Computed values

dried amorphous SiO2, with strained, exposed Si and 1.4 free OH per nm², surface Si atom (bonded to 3 O, and to F of the adsorbate; 1.2 Å below the adsorbate-free surface's top heavy atom) beside reacted F2 (split into 2 × F (on Si)), coverage 0.69 per nm² by r2SCAN+rVV10 (remark: one small patch, and a learned potential made the glass; the surface is metastable, as it has a lower form; other products may be lower) → minimum Si–O bond length 1.61 Å, maximum Si–O bond length 1.66 Å, silicon–fluorine bond distance to the adsorbate 1.57 Å